Calculated properties

r²SCAN+rVV10 predicts that a Si atom (bonded to 2 H, and to 3 Co of the surface; one of 2 alike) of intact adsorbed Si2H6 on bare (0001)-oriented cobalt surface (surface concentration Γ = 1.19 nm⁻²) (remark: partly dissociated, with a bond stretched by over 18%; at best metastable, as a reacted form is lower) has a shortest bond length Si-H of 1.48 Å, a longest bond length Si-H of 1.70 Å, a shortest bond length Si-Co (to the surface) of 2.23 Å, a longest bond length Si-Co (to the surface) of 2.27 Å and a height above the adsorbate-free surface's top heavy atom of 1.8 Å.